Q: What does HSE06 hybrid DFT give for PtSBr₂ (space group P2₁/m) ((100) plane strained biaxially by +1%)?
A: The theoretical E_g (direct) is 2.178 eV.